FeRuRhGe in F-43m; RPA@PBEsol (remark: doubtful: it includes the strain energy of another functional's geometry); formation energy: -0.33 eV/atom
tetragonal CdK$_{2}$S$_{4}$Sn in I$\bar{4}$, no. 82; SCAN+rVV10; formation energy: -1.03 eV/atom
TaRhNi2 in P4/mmm; WC (remark: doubtful: it includes the strain energy of another functional's geometry); formation energy: -0.46 eV/atom
trigonal C$_{2}$CsPdRb in P3m1, no. 156; DFT-PBEsol; formation energy: 0.07 eV/atom
W2InSi3 in P4mm; hybrid DFT (HSE06) (remark: doubtful: it includes the strain energy of another functional's geometry); formation energy: -0.04 eV/atom
hexagonal CNiTi in P$\bar{6}$2m, no. 189; DFT (LDA) (remark: doubtful: it includes the strain energy of another functional's geometry); formation energy: -0.48 eV/atom
Mo4ZnSiC2 in P-6m2; DFT (r2SCAN); formation energy: -0.10 eV/atom
orthorhombic AlAs$_{2}$B$_{3}$N$_{2}$ in Cmm2, no. 35; DFT-PBEsol; formation energy: -0.05 eV/atom
tetragonal Br$_{2}$Cl$_{4}$STl$_{2}$ in I4/mmm, no. 139; DFT (r2SCAN); formation energy: -0.65 eV/atom
Ca2CoO3 in P-3m1; hybrid DFT (HSE06); formation energy: -2.46 eV/atom
CdMgZn2Te4 in I-4; DFT (r2SCAN); formation energy: -0.68 eV/atom
tetragonal ordered Zr$_{0.5}$Hf$_{0.5}$Ga$_{3}$ in P4/mmm, no. 123; PET-OMat-S (machine-learned potential); formation energy: -0.41 eV/atom
tetragonal As$_{2}$B$_{4}$NP in P$\bar{4}$m2, no. 115; PET-OMAD-S (machine-learned potential); formation energy: -0.05 eV/atom
hexagonal C$_{2}$Lu$_{4}$PSn in P$\bar{6}$m2, no. 187; DFT-PBEsol; formation energy: -0.75 eV/atom
trigonal Hg$_{5}$MnSe$_{2}$Te$_{4}$ in P3m1, no. 156; vdW-DF-cx (remark: not the ground state; doubtful: it includes the strain energy of another functional's geometry); formation energy: -0.04 eV/atom
orthorhombic FSSb in Pnma, no. 62; r2SCAN+D3(BJ); formation energy: -1.26 eV/atom